Calculated properties

## wurtzite AlN in which Ca replaces 12.5% of the cations and 4.17% of the N sites are left vacant for charge compensation, stress-free, one quasi-random Al42Ca6N46 cell
r2SCAN+rVV10 results
mean Born effective charge of Al (perpendicular to c): 2.52 e
mean Born effective charge of Al (along c): 2.67 e
mean Born effective charge of Ca (perpendicular to c): 2.28 e
mean Born effective charge of Ca (along c): 2.41 e
mean Born effective charge of N (perpendicular to c): -2.60 e
mean Born effective charge of N (along c): -2.75 e

## wurtzite AlN co-doped with In (12.5% of cation sites) and Y (12.5% of cation sites), stress-free, one quasi-random Al36In6Y6N48 cell
r2SCAN+rVV10 results
mean Born effective charge of Al (perpendicular to c): 2.59 e
mean Born effective charge of Al (along c): 2.70 e
mean Born effective charge of Y (perpendicular to c): 3.19 e
mean Born effective charge of Y (along c): 3.33 e
mean Born effective charge of In (perpendicular to c): 2.68 e
mean Born effective charge of In (along c): 3.02 e

## wurtzite AlN with La on 16.7% of the cation sites, stress-free, one quasi-random Al40La8N48 cell
r2SCAN+rVV10 results
mean Born effective charge of Al (perpendicular to c): 2.60 e
mean Born effective charge of Al (along c): 2.72 e
mean Born effective charge of La (perpendicular to c): 3.82 e
mean Born effective charge of La (along c): 3.98 e
mean Born effective charge of N (perpendicular to c): -2.80 e
mean Born effective charge of N (along c): -2.93 e

## La-doped wurtzite AlN (16.7% of cations replaced), dopants in full columns along [0001], stress-free, Al40La8N48 cell
r2SCAN+rVV10 results
mean Born effective charge of Al (perpendicular to c): 2.61 e
mean Born effective charge of Al (along c): 2.60 e
mean Born effective charge of La (perpendicular to c): 3.89 e
mean Born effective charge of La (along c): 4.07 e
mean Born effective charge of N (perpendicular to c): -2.82 e
mean Born effective charge of N (along c): -2.84 e

## wurtzite AlN co-doped with Zn (16.7% of cation sites) and Si (16.7% of cation sites), (0001) film at 0% biaxial strain, one quasi-random Al32Zn8Si8N48 cell
r2SCAN+rVV10 results
mean Born effective charge of Al (perpendicular to c): 2.59 e
mean Born effective charge of Al (along c): 2.73 e
mean Born effective charge of Zn (perpendicular to c): 1.79 e
mean Born effective charge of Zn (along c): 1.91 e
mean Born effective charge of Si (perpendicular to c): 3.13 e
mean Born effective charge of Si (along c): 3.21 e

## Pca2₁ HfO<sub>2</sub> with 6.25% Al on cation sites, compensated by vacancies on 1.56% of O sites, (001) film at -2% biaxial strain, one quasi-random Hf30Al2O63 cell
r2SCAN+rVV10 results
mean Born effective charge of Al: 3.37 e
mean Born effective charge of Hf: 5.16 e
mean Born effective charge of O: -2.56 e

## wurtzite AlN alloyed with B at 8.33% of the cation sites, (0001) film at +1% biaxial strain, one quasi-random Al44B4N48 cell
r2SCAN+rVV10 results
mean Born effective charge of Al (perpendicular to c): 2.53 e
mean Born effective charge of Al (along c): 2.71 e
mean Born effective charge of B (perpendicular to c): 2.38 e
mean Born effective charge of B (along c): 2.33 e
mean Born effective charge of N (perpendicular to c): -2.52 e
mean Born effective charge of N (along c): -2.68 e

## wurtzite Al<sub>0.67</sub>Sc<sub>0.33</sub>N alloyed with Ga at 8.33% of the cation sites, (0001) film at -2% biaxial strain, one quasi-random Al28Sc16Ga4N48 cell
r2SCAN+rVV10 results
mean Born effective charge of Al (perpendicular to c): 2.63 e
mean Born effective charge of Al (along c): 2.73 e
mean Born effective charge of Sc (perpendicular to c): 3.03 e
mean Born effective charge of Sc (along c): 3.17 e
mean Born effective charge of Ga (perpendicular to c): 2.63 e
mean Born effective charge of Ga (along c): 2.82 e